Calculated properties

## ZnBeSi₂N₄ in No. 7
TASK results
calculated excess of the least direct gap over the band gap in TASK: 0.06 eV

## MnTaO4 in P-1
r²SCAN+U results
free path beyond which half of the heat is carried at 300 K by the Boltzmann equation in r2SCAN+U: 48.2 nm
share of the heat-carrying phonons' scattering that is by four-phonon collisions at 300 K by the Boltzmann equation in r2SCAN+U: 4.3 %

## LuMoO₄ in No. 15
HSE06, on the structure from r²SCAN+U results
electronic permittivity: 4.78

## Ca2Sn3O8 in C2/m
HSE06 results
calculated least direct gap: 4.60 eV
calculated band gap with spin-orbit coupling: 4.33 eV

## CaLa₂C in No. 164
r2SCAN results
volume: 32 Å³ per atom

## jeppeite (K2Ti6O13) in C2/m, gap: HSE06, wavelength: 589, thickness: 500
r²SCAN with independent particles and HSE06's gap, at long wavelengths results
long-wave refractive index by independent particles: 2.10
long-wave birefringence by independent particles: 0.107

## L10 MnAl(101) surface
r2SCAN results
work function: 4.7 eV

## Al₂SiTe in No. 122, gap: HSE06, wavelength: 1550, thickness: 500
r²SCAN with spin-orbit coupling, by independent particles and with the shift to HSE06's gap, at long wavelengths results
long-wave refractive index by independent particles with spin-orbit coupling: 3.07
long-wave birefringence by independent particles with spin-orbit coupling: 0.021